Simulation summary

crystal; symmetry; case; theory; magnetization M [Bohr magnetons per atom]
NiAs-type chromium antimonide; P63/mmc; (10-10) surface plane, thickness t = 6.8 Å; GGA-PBE; 1.51